DFT results

With DFT (LDA), we obtain for C<sub>2</sub>MoTi (space group #166) (remark: doubtful: it includes the strain energy of another functional's geometry) an energy of formation of -0.53 eV/atom.
Calculations on Ga<sub>8</sub>ScTaTi<sub>4</sub> (space group #12) with DFT-PBEsol (remark: doubtful: it includes the strain energy of another functional's geometry) yield an energy of formation of -0.46 eV/atom.
With DFT (LDA), we obtain for Ag6InSn (space group P4/mmm) an energy of formation of -0.04 eV/atom.
Calculations on ordered Sn<sub>0.5</sub>Ge<sub>0.25</sub>Si<sub>0.25</sub>O<sub>2</sub> (space group #12) with WC (remark: doubtful: it includes the strain energy of another functional's geometry) yield an energy of formation of -1.90 eV/atom.